DFT results

Compound	Symmetry	System	experiment	Method	Remark	Result
In2MnZnF6	Fm-3m	-	-	HSE06	-	maximum spin magnetic moment on a single atom 4.449 Bohr magnetons
CoPd7Si2	I4/mmm	-	-	MACE-MPA-0 (machine-learned potential)	-	second-order elastic constant C44 55.83 GPa; polycrystalline Poisson's ratio ν (Hill average) 0.330; speed of sound (longitudinal, polycrystalline) 4.907 km/s; S-wave velocity of the polycrystalline material 2.473 km/s; elastic-constant Debye temperature T_D 333.1 K
CaMg	Pm-3m	-	-	HSE06	-	bulk modulus B_0 25 GPa
ZnHfS3	R-3	6 GPa	-	PBEsol	-	conduction-band effective mass 0.64 m0
CsCl-type SrO	-	10 GPa	SrO (Fm-3m) at ambient pressure: electron mass = 0.77 m_e (polaron, Hall mobility)	PBEsol+D3	-	conduction-band effective mass 0.44 m0
TiIrCo4	F-43m	+2.4% uniaxial strain parallel to [001]	-	PBEsol	-	DOS within ~0.2 eV of E_F 1.230 states/eV per atom; spin polarization around the Fermi energy -59.97 %; maximum spin magnetic moment on a single atom 1.472 Bohr magnetons; total energy per atom referenced to zero strain 4.821 meV atom⁻¹; uniaxial stress (+ tensile, − compressive) 5.816 GPa
MnPt3Ni4	P4/mmm	-	-	PET-OMat-S (machine-learned potential)	not the ground state	second-order elastic constant C44 104.2 GPa; polycrystalline Poisson's ratio ν (Hill average) 0.322; speed of sound (longitudinal, polycrystalline) 4.593 km/s; S-wave velocity of the polycrystalline material 2.353 km/s; elastic-constant Debye temperature T_D 333.4 K
MgCl2	-	sheet, ε_biax = +0.5% in plane	-	GLLB-SC	-	directional harmonic mean hole mass ⟨1/m_h*⟩⁻¹ 1.147 m0